DFT results

Formula & Symmetry & System & Theory & d$_{min}$(As–X) in bulk, X = any neighboring atom, charge state +1 [Å] & q_Löwdin(As), bulk, defect charge +1 [e] & Hirshfeld-projected atomic moment of arsenic in the bulk for defect charge +1 [μ_B] \\
\hline
cubic gallium(III) arsenide & F$\bar{4}$3m, #216 & As on the Ga sublattice at the As-terminated core of the 60° perfect dislocation, Burgers vector 1/2⟨110⟩, line along ⟨110⟩, glide plane (111), core structure: glide set, with a 5/7 ring and a single period, one defect per 16.0 Å of line & DFT (r2SCAN) & 2.55 & 0.22 & 0.07 \\